Simulation summary

Crystal & Case & Method & Remark & E$_a$ from the adsorbed state [eV] & E$_{TS}$ − E(separated reactants) [eV] & Energy barrier of the reverse surface reaction, from adsorbed products [eV] & ΔE‡_overall, largest rise from any state to a subsequent one, desorption step included [eV] \\
\hline
α-cristobalite SiO$_2$(101) with single silanols (one OH per surface Si) at 4.9 per nm² & reaction O-H* + Sb(OEt)3 → O-Sb(OEt)2* + EtOH (first ligand exchange), 1.63 nm² surface cell & ωB97M-V//r2SCAN+rVV10 with a CCSD(T) cluster correction & r2SCAN+rVV10 missed its lab check on barriers; a lower path may exist & 0.67 & -0.64 & 0.96 & 0.82 \\